{"formula": "α-cristobalite SiO2(101) with 4.9 single silanols per nm²", "case": "C atom (in C6H17HfN2O2; bonded to 2 H, N and C; one of 2 alike) of the adsorbed product of the step O-Hf(NEtMe)3* + H2O2 → O-Hf(NEtMe)2(OOH)* + HNEtMe (earlier: Hf(NEtMe)4 binds at O-H and loses NEtMe as HNEtMe), coverage 0.61 per nm²", "xc": "HSE06 ΔSCF on r2SCAN+rVV10 geometries", "remark": "its lab check passed, but had no case like this; the product may have lower forms", "core-level C 1s binding energy (from the vacuum level of the adsorbate-free surface, calibrated to one measured line) [eV]": 290.66}
{"formula": "Si(100)-(2×1), with one F on each dimer atom", "case": "C atom (in CH3; bonded to 3 H, and to Si of the surface) of reacted AlMe3 (split into C2H6AlF (with F from the slab, on F) and CH3 (on Si)), coverage 0.85 per nm²", "xc": "PBEsol ΔSCF on r2SCAN+rVV10 geometries", "remark": "its lab check passed, but had no case like this; other products may be lower", "core-level C 1s binding energy (from the vacuum level of the adsorbate-free surface, calibrated to one measured line) [eV]": 289.93}
{"formula": "clean Mo(110) surface", "case": "C atom (in C4O4W; bonded to O and W) of the adsorbed product of the step W(CO)5* → W(CO)4* + CO* (earlier: W(CO)6 dissociates at its bond to CO), adsorbate coverage of 0.89 per nm²", "xc": "RPBE ΔSCF on r2SCAN+rVV10 geometries", "remark": "its lab check passed, but had no case like this; the product may have lower forms", "core-level C 1s binding energy (from the Fermi level, calibrated to one measured line) [eV]": 285.40}
{"formula": "clean Ir(111) surface", "case": "C atom (bonded to 3 H and N; one of 2 alike) of intact adsorbed HNMe2, adsorbate coverage of 0.98 per nm²", "xc": "r2SCAN ΔSCF on r2SCAN+rVV10 geometries", "remark": "its lab check passed, but had no case like this", "core-level C 1s binding energy (from the Fermi level, calibrated to one measured line) [eV]": 285.38}
{"formula": "hydroxylated monoclinic HfO2 (-111) facet with 2.3 terminal OH and 2.3 μ-OH groups per nm²", "case": "C atom (bonded to H, N and C, and to Hf of the surface) of intact adsorbed pyrrole, adsorbate coverage of 0.76 per nm²", "xc": "PBEsol ΔSCF on r2SCAN+rVV10 geometries", "remark": "its lab check passed, but had no case like this", "core-level C 1s binding energy (from the vacuum level of the adsorbate-free surface, calibrated to one measured line) [eV]": 290.20}
{"formula": "clean (100) surface of TiN", "case": "C atom (bonded to 3 F and C; one of 2 alike) of intact adsorbed hexafluoroacetylacetone (enol), adsorbate coverage of 0.86 per nm²", "xc": "PBEsol ΔSCF on r2SCAN+rVV10 geometries", "remark": "its lab check passed, but had no case like this; at best metastable, as a reacted form is lower", "core-level C 1s binding energy (from the Fermi level, calibrated to one measured line) [eV]": 291.85}
{"formula": "amorphous InGaZnO4 bearing 6.9 OH groups per square nanometer", "case": "C atom (in C6H15O3Si; bonded to 3 H and C; one of 3 alike) of the adsorbed product of the step O-H* + Si(OEt)4 → O-Si(OEt)3* + EtOH, adsorbate coverage of 0.86 per nm²", "xc": "r2SCAN ΔSCF on r2SCAN+rVV10 geometries", "remark": "its lab check passed, but had no case like this; one small patch, and a learned potential made the glass; the surface is metastable, as it has a lower form; the product may have lower forms", "core-level C 1s binding energy (from the vacuum level of the adsorbate-free surface, calibrated to one measured line) [eV]": 289.72}
{"formula": "clean W(110) surface", "case": "C atom (bonded to H and 2 C, and to W of the surface; C-C 1.43 to 1.46 Å, C-surface W 2.52 Å; one of 3 alike) of intact adsorbed benzene, adsorbate coverage of 0.88 per nm²", "xc": "PBEsol ΔSCF on r2SCAN+rVV10 geometries", "remark": "its lab check passed, but had no case like this", "core-level C 1s binding energy (from the Fermi level, calibrated to one measured line) [eV]": 284.62}
{"formula": "clean Ru(0001) surface", "case": "C atom (in C5O5W; bonded to O and W; one of 3 alike) of reacted W(CO)6 (split into C5O5W (on Ru) and CO (on Ru)), adsorbate coverage of 0.99 per nm²", "xc": "RPBE ΔSCF on r2SCAN+rVV10 geometries", "remark": "its lab check passed, but had no case like this; other products may be lower", "core-level C 1s binding energy (from the Fermi level, calibrated to one measured line) [eV]": 285.52}
{"formula": "bare NiAl(110)", "case": "C atom (bonded to 3 H and N; one of 4 alike) of intact adsorbed SiMe2(NMe2)2, coverage 1.08 per nm²", "xc": "r2SCAN ΔSCF on r2SCAN+rVV10 geometries", "remark": "its lab check passed, but had no case like this; the hole is probably overscreened in this small cell", "core-level C 1s binding energy (from the Fermi level, calibrated to one measured line) [eV]": 286.14}
{"formula": "hydroxylated m-ZrO2(-111) slab with 4.5 bridge-bonded OH per nm² of surface", "case": "C atom (in C5H9O2; bonded to 3 H and C; one of 3 alike) of reacted tBuCOOH (split into C5H9O2 (on Zr) and H (on O)), adsorbate coverage of 0.75 per nm²", "xc": "r2SCAN ΔSCF on r2SCAN+rVV10 geometries", "remark": "its lab check passed, but had no case like this; other products may be lower", "core-level C 1s binding energy (from the vacuum level of the adsorbate-free surface, calibrated to one measured line) [eV]": 289.77}
{"formula": "clean (110) surface of RuAl", "case": "C atom (in C10H9Ru; bonded to 2 C and Ru, and to Ru of the surface) of reacted RuCp2 (split into C10H9Ru (on Al and Ru) and H (on Ru)), adsorbate coverage of 1.00 per nm²", "xc": "PBEsol ΔSCF on r2SCAN+rVV10 geometries", "remark": "its lab check passed, but had no case like this; other products may be lower", "core-level C 1s binding energy (from the Fermi level, calibrated to one measured line) [eV]": 284.63}